Calculated properties

We ran PBEsol on HSE06 geometries on Si on Zr's site next to Y on Zr's site in monoclinic ZrO2 (P21/c) (charge 0, spin 1/2, about C1 symmetry, nucleus: Zr with 7 O at 2.05 to 2.31 Å, 2.12 Å from the atom with the most spin) (remark: a lower, rearranged state exists; the isotropic part is numerically unsure by about 3 MHz; the isotropic part lacks core polarization) and found that its isotropic hyperfine parameter a for zirconium-91 is 16.0 MHz.